Calculated properties

Crystal, Space group, Case, Functional, Remark, Result
gaseous WF6(NHMe2), -, name: (dimethylamine)hexafluorotungsten, G0W0@ωB97X-D3(BJ)//ωB97X-D3(BJ), not checked against measurements, "EB of occupied level 13 (numbered from the HOMO, degenerate levels grouped) 16.5 eV; EB of occupied level 14 (numbered from the HOMO, degenerate levels grouped) 16.6 eV; EB of occupied level 15 (numbered from the HOMO, degenerate levels grouped) 17.1 eV; EB of occupied level 16 (numbered from the HOMO, degenerate levels grouped) 17.5 eV; EB of occupied level 17 (numbered from the HOMO, degenerate levels grouped) 17.8 eV; EB of occupied level 18 (numbered from the HOMO, degenerate levels grouped) 18.1 eV"
bare Ru(0001) surface, -, "band of the antisymmetric W-C stretch of C bonded to O and W (one mode per cell) at the reacting site before the step W(CO)5* → W(CO)4* + CO* (earlier: W(CO)6 dissociates at its bond to CO), cell area 1.0 nm²", r2SCAN+rVV10, not checked against measurements, "integrated IR absorption intensity per cell, polarised along the surface normal 0.2 km/mol"
β-gallium oxide, -, "Zn-on-Ga substitution complexed with a Li-on-Ga substitution, charge 0, spin 1/2, on the Ga site with 4 O at a mean 1.84 Å and the Ga site with 4 O at a mean 1.84 Å, about C1 symmetry, nucleus: O with 2 Ga at 1.87 to 1.98 Å and 1 Li at 1.93 Å, with the most spin", HSE, -, principal component of A(¹⁷O) with the smallest absolute value 23.2 MHz; principal component of A(¹⁷O) with the second-largest magnitude 25.1 MHz; oxygen-17 hyperfine interaction tensor eigenvalue farthest from zero -286 MHz; core correction A1c to the ¹⁷O Fermi-contact hyperfine coupling 88.5 MHz
wurtzite AlN, P63mc, "Li on Al's site, charge -1, spin 1/2, about C3v symmetry, nucleus: Al with 4 N at 1.89 to 1.91 Å, 2.83 Å from the atom with the most spin", PBEsol on HSE06 geometries, -, aluminum-27 nuclear quadrupole coupling eQV_zz/h 2.28 MHz; atomic spin population (Voronoi partitioning) -0.001 electrons
MeCpH adsorbed on Hf/N-terminated HfN(100), -, MeCpH: 1-methylcyclopentadiene, r2SCAN+rVV10//rev-vdW-DF2, the same calculation in rev-vdW-DF2 missed its lab check, binding energy to the surface (negative if bound) -2.18 eV; formation energy relative to CH4(g) and H2(g) 5.13 eV
disilicon dinitride oxide, -, "oxygen recoil atom, sinoite, lattice axes ordered c < b < a, site with 2 bonds to Si, 200-atom cell, 0 K, primary knock-on directed roughly 3° off one of its bonds, towards the atom at its other end, 3° from the nearest bond direction, 84° from the c axis, line passing 0.1 Å from the Si atom 1.6 Å ahead, single MD trajectory, recoil energy 51.4 eV", r2SCAN molecular dynamics, the pseudopotentials are a few % off in the closest collision, PKA displacement magnitude Δr(t = 312.28 fs) 4.13 Å
zirconium silicate, "I41/amd, No. 141", "vacant O site complexed with a La-on-Zr substitution, charge +2, spin 1/2, about C1 symmetry, nucleus: O with 1 Si at 1.65 Å and 2 Zr at 2.12 to 2.88 Å, with the most spin", HSE, the defect's images may have set the spin's place, integrated p spin density inside the atomic PAW sphere 0.495 electrons
an O vacancy with added 2 F near the interface of monoclinic HfO2(001) on amorphous SiO2, -, 5.9 Å into the monoclinic HfO2 from interface 1, HSE, one site in one model; its depth differs with its charge; this method missed its lab check, "Fermi-contact term A_iso for O-17, atom of highest spin density, q = +1 -48.8 MHz"
alpha-alumina, -, "interstitial Cu atom complexed with a N-on-O substitution, charge +2, spin 1, about C1 symmetry, nucleus: O with 4 Al at 1.90 to 2.09 Å and 1 Cu at 1.94 Å, 1.94 Å from the atom with the most spin, mean of 2 alike", PBEsol on HSE06 geometries, "the sign means little, as η is near 1", quadrupolar coupling constant χ of oxygen-17 2.75 MHz
RuTi, "Pm-3m, No. 221", "K-on-Ti substitution, Δμi ≤ 0 and vacancy E_f ≥ 0 as the only bounds on the rich limits, no limits from other compounds", RPBE on r2SCAN geometries, not checked against measurements; may not be converged with the cell's size, "defect formation energy of dissolved K, Ru-rich chemical potentials, bulk K reference 5.23 eV; defect formation energy of dissolved K, Ti-rich chemical potentials, bulk K reference 6.71 eV"
clean Cu2O(111) slab, -, "surface Cu atom (bonded to O, and to O of the adsorbate; 0.6 Å below the adsorbate-free surface's top heavy atom) beside intact adsorbed EtOH, coverage 0.81 × 10¹⁴ cm⁻²", PBEsol ΔSCF on r2SCAN+rVV10 geometries, "its lab check passed, but had no case like this; another termination may be more stable; the surface is metastable, as it has a lower form; includes a rearrangement of the slab; its calibration, in a metal, may not carry over; less sure for a transition metal in a compound", "Cu 2p3/2 binding energy (referenced to the vacuum level of the adsorbate-free surface, calibrated to one measured line) 937.68 eV"
amorphous indium gallium zinc oxide with an atomic ratio of In:Ga:Zn = 3:1:2, -, "O atom (bonded to 1 In, 1 Ga and 1 Zn; 3.14 Å from the defect) at interstitial H (charge -1; as H on metal; nearest metals Zn at 1.6 Å, Zn at 1.8 Å, Zn at 3.0 Å, Zn at 3.6 Å and Ga at 3.7 Å)", r²SCAN, such values missed their lab check; a learned potential made the glass; usually not the lowest form at this charge; includes a lasting rearrangement of the glass, nuclear quadrupole coupling constant C_Q of ¹⁷O 5.29 MHz; EFG asymmetry parameter η 0.35
reaction SiH4* → SiH3* + H* on Si-terminated IrSi(011) (axes b < a < c) precovered with 4.4 PF3 per nm², -, surface cell area 1.57 nm², harmonic transition-state theory on RPBE//rev-vdW-DF2, "the saddle is mainly another motion than the bond's breaking; the reactant is unbound in this method, so this means little", log10 kf(200 °C) in s⁻¹ 5.1; log10 kf(300 °C) in s⁻¹ 6.2; log10 kf(400 °C) in s⁻¹ 6.9
the reaction MoO2Br2* → MoOBr2* + O* on Si-terminated Mo3Si(110) precovered with 7.4 CH3 per nm², -, 1.35 nm² cell, r2SCAN+rVV10//rev-vdW-DF2, "the same calculation in rev-vdW-DF2 missed its lab check on clean surfaces' barriers; the layer has a lower arrangement that the search missed; the layer rearranges into a higher form than its reference, and a lower one may exist", transition-state energy relative to the gas-phase reactant -0.92 eV; ΔETS relative to the clean surface (gas-phase reference for both) 1.88 eV
reaction CHCHCCH(O)CH2CH2CC* + O* → CHCHCCH(O)CH2CHCC* + OH* on the Rh(100) surface, -, -, rev-vdW-DF2, not checked against measurements, ΔEr (each adsorbed species calculated separately) 0.55 eV
saddle point for the gas-phase WH2(O)Cl2 + SiH4 → WH3(O)Cl + SiH3Cl ligand-exchange reaction, -, singlet pathway, ωB97X-V, -, Si-Cl distance (forming bond) 2.39 Å; Mayer's bond order for the nascent silicon-chlorine bond 0.61
additional B atom in a-Ti60Ni40, -, "in one cell, at the highest saddle of the easiest endless path, with nearby atoms Ni 1.90, Ni 1.92, Ti 2.19, Ti 2.31, Ti 2.40, Ti 2.41 Å away, without zero-point energy", RPBE on rescaled r2SCAN geometries, "not checked against measurements; a site's energy may be too low, if the glass itself settled; a most stable site has a host atom moved to another place, and a lower one may have been missed; a learned potential made the glass", activation barrier for diffusion 1.56 eV
cluster of 2 Re atoms on α-cristobalite SiO2(101) terminated by 2.4 OSi(CH3)3 and 2.4 OH groups per square nanometer, -, "minimum-energy configuration found, non-reacted with the surface", GGA-PBEsol, the same calculation in r2SCAN+rVV10 missed its lab check; may include a change of the surface itself; an atom lies within the surface; rests on an intact structure that is metastable against reacting with the surface, formation energy per metal atom (reference: bulk metal) 5.84 eV; energy released per atom on forming the adsorbed cluster from free gas-phase atoms (positive if exothermic) 2.94 eV
short-circuited Ru(0001)/HfO2(111)/Ru(0001) capacitor with a polar Pca2_1 film, -, "6 cation planes thick, hcp Ru strained to fit the film, abrupt single-domain model, polarization counted from cubic fluorite, with 1/2 O removed and 1/2 F added for each outermost cation at its top interface, at the top electrode", LDA on r2SCAN+rVV10 geometries, the same calculation in r2SCAN+rVV10 missed its lab check; includes any change in the interface's bonding, Φn(P away from electrode) − Φn(P toward electrode) -0.31 eV
Si(111) with one Cl bonded to every outermost Si atom, -, "etch step F(g) → F (on the site's own Si), with none of the surface's bonds parted (the first reaction of F• near the Si-Si back bond of (*Si)3SiCl), 1.15 nm² surface cell", r2SCAN+rVV10, not checked against measurements; its electronic state is in doubt, product energy with respect to the separated reactants -2.97 eV
an extra Ge atom in amorphous Ta39Al14N47, -, "relaxed from the largest voids, mean over sites", PBEsol on r2SCAN geometries, not checked against measurements; a learned potential made the glass, solution energy referenced to bulk Ge 1.88 eV
"fluorinated monoclinic HfO2(-111), with 18.3 F per nm²", -, "top Hf atom (originally bonded to 6 F; already out on the surface, 6.3 Å from its lattice site) carrying 1 THF, in a rebuilt form of the surface, 1.31 nm² cell", r2SCAN+rVV10, "a state may be metastable; the surface has many rebuilt forms, and lower ones may exist; the surface is metastable, as it has a lower form", Bader atomic charge of Hf 2.85 e; sum of the Bader charges of the ligands 0.16 e; outward displacement of the Hf atom -0.29 Å; shortest hafnium–surface bond length 2.04 Å; number of remaining Hf–surface bonds 3
an O vacancy with added H near the interface of SiO2 on Si0.75Ge0.25(001) strained to Si, -, 5.6 Å into the amorphous SiO2 from interface 1, r²SCAN, one site in one model; shallow levels aren't counted, "stable defect charge at EF − EV = 0, with EV that of Si0.75Ge0.25 1 e; stable charge state at the CBM of Si0.75Ge0.25 0.00 e"
InF3 surface with (01-12) orientation, -, "ligand transfer F* + Zn(CH3)2 → CH3* + ZnF(CH3), which hands CH3 to a top In atom (originally bonded to 6 F), 1.17 nm² surface cell", rev-vdW-DF2//r2SCAN+rVV10, r2SCAN+rVV10 missed its lab check on barriers; a barrierless path may exist; a lower path may exist; the saddle may be that of another motion, "E(TS) − E(adsorbed state) -0.02 eV; ΔETS (relative to the separated reactants) -0.23 eV; activation energy of the reverse reaction, measured from the adsorbed products 0.98 eV"
gaseous RhCp(NCMe)⁻, -, "doublet, anion of: (acetonitrile)(cyclopentadienyl)rhodium", ωB97X-D3(BJ), -, Hirshfeld charge q(Rh) 0.16 e; Hirshfeld spin population on the Rh atom 0.80; total Hirshfeld spin population of the C5H5 fragment 0.15; net Hirshfeld spin on the coordinated acetonitrile 0.05
molybdenum, "Im-3m, No. 229", "cleavage fracture on (210) planes, cleaved between atomic layers spaced 0.70 Å apart", r²SCAN, r2SCAN probably overstates the clean faces' magnetism, traction at a rigid opening displacement of 1.4 Å 26.5 GPa; traction at a rigid opening displacement of 1.9 Å 17.2 GPa; traction at a rigid opening displacement of 2.6 Å 8.82 GPa; traction at a rigid opening displacement of 3.6 Å 2.85 GPa
germanium, "Fd-3m, No. 227", "ordered alloy formed by replacing 1 out of every 16 Ge atoms with Ti, charge-neutral Ge15Ti cell with F-43m symmetry, sheared on the (111) plane in the [11-2] direction, remaining stresses relaxed to zero", r²SCAN, -, ε⊥ (normal to the slip plane) at shear strain γ = 21% 0.2 %; ε⊥ (normal to the slip plane) at shear strain γ = 24.5% 0.1 %; ε⊥ (normal to the slip plane) at shear strain γ = 26.2% 0.1 %
"RuCp2 adsorbed on GaN(10-10), with one F on each top Ga and one H on each top N", -, "coverage 1.01 per nm², intact", r2SCAN+rVV10, "the gap nearly closes, so it's sensitive to the cell and method", "surface deformation energy 0.01 eV; adsorbate deformation energy 0.01 eV; interaction energy between the distorted adsorbate and distorted surface -0.64 eV; E_ads,nl (nonlocal dispersion part of the adsorption energy) -0.48 eV"
gas-phase silylation Sc(Me-amd)Cp2 + Si2H6 → Sc(SiH3)Cp2 + SiH3N(C(CH3)(NCH3))(CH3), -, "Me-amd: N,N'-dimethylacetamidinate", ωB97M-V//ωB97X-D3(BJ), -, Eckart tunnelling correction κ for the highest-energy TS at 100 °C 1; Eckart tunnelling correction κ for the highest-energy TS at 200 °C 1; Eckart tunnelling correction κ for the highest-energy TS at 300 °C 1; Eckart tunnelling correction κ for the highest-energy TS at 400 °C 1
4H polytype of SiC (P6₃mc) in which lead occupies 1.56% of the silicon sites (7.6×10²⁰ dopants per cm³), -, "neutral dopant in a periodic supercell, hexagonal site with 4 C neighbors, undoped r2SCAN lattice parameters, 3m site symmetry, without SOC", TASK on r2SCAN geometries, not checked against measurements, computed band gap Eg of the undoped host 2.955 eV
tantalum, "Im-3m, No. 229", diffusion of interstitial B, PBEsol + harmonic transition-state theory on rescaled r2SCAN geometries and vibrations, the same calculation in r2SCAN missed its lab check on diffusivities, log10 of the diffusion coefficient in m²/s at 100 °C -20.2; log10 of the diffusion coefficient in m²/s at 400 °C -14.1; log10 of the diffusion coefficient in m²/s at 800 °C -11.3; diffusion activation energy Q (from the slope of the Arrhenius plot at 400 °C) 1.01 eV; log₁₀ of the diffusivity prefactor in m²/s at 400 °C -6.5
the reaction Hf(cyclo[CCHCHCHCH])Cl3* → HfCl3* + cyclo[CCHCHCHCH]* on Si-terminated HfSi(210) (axes b < c < a), -, -, rev-vdW-DF2, the saddle has no imaginary mode on a rigid slab, transition-state Hf–C bond length for the bond being broken 3.92 Å; net Bader charge of the adsorbate at the transition state -1.64 e; zero-point energy contribution to the forward activation barrier 0.01 eV